Computed values

Q: What does G0W0@ωB97X-D3(BJ)//ωB97X-D3(BJ) give for gaseous TaCl4(NH2) (name: amidotetrachlorotantalum) (remark: not checked against measurements)?
A: The binding energy of occupied level 1 (counted from the highest, with levels of like energy grouped) is 11.0 eV, the binding energy of occupied level 2 (counted from the highest, with levels of like energy grouped) is 11.4 eV, the binding energy of occupied level 3 (counted from the highest, with levels of like energy grouped) is 11.8 eV, the binding energy of occupied level 4 (counted from the highest, with levels of like energy grouped) is 12.4 eV, the binding energy of occupied level 5 (counted from the highest, with levels of like energy grouped) is 12.8 eV and the binding energy of occupied level 6 (counted from the highest, with levels of like energy grouped) is 13.2 eV.

Task: estimate the r2SCAN with HSE06 band edges result for interstitial Fe in ceria (CeO2) (Fm-3m) (with the pure elements as reservoirs) (remark: a lower state may be missing; not checked against measurements).
Answer: formation energy with Fermi level in mid gap 0.74 eV and most stable charge with Fermi level in mid gap 2 e

Q: What does HSE06 on r2SCAN geometries give for an H atom (of a hydroxyl; nearest O at 0.971 and 2.31 Å; its O has Ga at 1.92 Å (which has 5 O), In at 2.10 Å (5 O)) at interstitial H (charge +1; as a hydroxyl; nearest metals Ga at 2.4 Å, In at 2.6 Å, Ga at 3.1 Å, Ga at 3.2 Å and In at 3.2 Å) in amorphous In-Ga oxide (In:Ga = 1:2) (remark: such values missed their lab check, which had only other elements; a learned potential made the glass; includes a lasting rearrangement of the glass)?
A: The quadrupole coupling C_Q of ²H is 0.278 MHz and the field-gradient asymmetry η is 0.11.

Q: What does r2SCAN+rVV10 give for the band of the O-H stretch of weakly hydrogen-bonded OH bonded to two Hf (the higher in wavenumber of 2 such; 2 modes per cell) at the reacting site before the step O-H* + O-HfCl3* → (O)2HfCl2* + HCl (earlier: HfCl4 binds at O-H and loses Cl as HCl) on a-HfO2 terminated by OH at an areal density of 6.7 nm⁻² (simulation cell of 1.2 nm²) (remark: not checked against measurements; one small patch, and a learned potential made the glass)?
A: The infrared intensity (per cell, field normal to the surface) is 51 km/mol.

Q: What does r²SCAN give for an O atom (bonded to 2 Ga and 1 Zn; 2.82 Å from the defect) at an O vacancy holding one H (charge +1; as H on metal; the missing O was bonded to 1 Ga and 3 Zn; nearest metals Zn at 2.0 Å, Zn at 2.0 Å, Ga at 2.1 Å, Zn at 2.1 Å and Ga at 3.2 Å) in amorphous gallium zinc oxide with an atomic Ga:Zn ratio of 1:1 (remark: not checked against measurements; a learned potential made the glass; without the cell's charged background, about 0.2 eV higher per unit of positive charge; with the core hole its sign may differ)?
A: The initial-state O 1s binding-energy shift (relative to its element's mean in the defect-free film) is -0.28 eV and the initial-state O 1s binding-energy shift (relative to the same atom without the defect) is 0.03 eV.

Task: estimate the LAK on r2SCAN geometries result for an O atom (bonded to 1 In, 1 Ga and 1 Zn; 3.97 Å from the defect) at interstitial H (charge -1; as a hydroxyl; nearest metals Ga at 2.5 Å, In at 2.6 Å, Zn at 2.6 Å, Zn at 3.0 Å and In at 3.1 Å) in amorphous In-Ga-Zn-O (In:Ga:Zn = 3:2:1) (remark: such values missed their lab check; a learned potential made the glass; it may ionize in a larger cell; metals trap two of the electrons, and in HSE06 such forms are almost never as stable as charge +1; includes a lasting rearrangement of the glass).
Answer: quadrupole coupling C_Q of ¹⁷O 4.51 MHz

Q: What does r2SCAN on HSE06 geometries give for Bi on Ge's site next to P on Ge's site in diamond-cubic Ge (Fd-3m) (at the measured lattice, charge +1, spin 1/2, about Cs symmetry, nucleus: Ge with 4 Ge at 2.44 to 2.45 Å, 5.95 Å from the atom with the most spin, mean of 2 alike) (remark: this charge is never the stable one)?
A: The net spin on the atom (in its Voronoi cell) is 0.011 electrons.

Q: What does DD-PBE0 on HSE06 geometries give for Si_Ge-V_O in rutile GeO2 (+1 charge state, S = 1/2, near-C2v symmetry) (remark: this charge is never the stable one)?
A: The net spin on all the Ge atoms is 0.52 electrons, the net spin on all the O atoms is 0.45 electrons and the net spin on all the Si atoms is 0.03 electrons.

Task: estimate the ωB97M-V/SMD//B3LYP-D4 result for the splitting in aqueous solution, by the F⁻ anion with the NH4⁺ cation, of the Si–N bond in the Si(NHSiH3)(NH2)2-NHSiH3 cluster used to model silicon nitride (microsolvated by 3 additional H2O, c(preassociated etchant) = 1 mol/L, associative path) (remark: this method missed its lab check).
Answer: electronic energy of the product complex relative to the separated reactants -107.7 kJ/mol

Task: estimate the r2SCAN+rVV10 result for a single W adatom on Cu(111) with both in-plane lattice constants reduced by 3% (remark: this method missed its lab check on metal adatoms).
Answer: adsorption energy from the free atom (negative if bound) -3.127 eV

Q: What does r2SCAN on r2SCAN+rVV10 geometries give for an N atom (bonded to 2 C and Si, and to Zn of the surface) of intact adsorbed SiMe3(NMe2) on bare zinc-blende ZnS(110) (coverage 0.82 per nm²)?
A: The Bader charge of N (ground state) is -1.45 e, the Bader charge of N (with the core hole, counting its charge) is -1.30 e and the adsorbate's gain of Bader electrons with the core hole (which overstates the charge transfer) is 0.19.

Task: estimate the optB88-vdW//rev-vdW-DF2 result for CpH adsorbed on Al/Cu-terminated η2-CuAl(001) (axes b < c < a) (remark: the same calculation in rev-vdW-DF2 missed its lab check).
Answer: adsorption energy (negative if bound) -1.73 eV and formation energy (against CH4(g) and H2(g)) 4.24 eV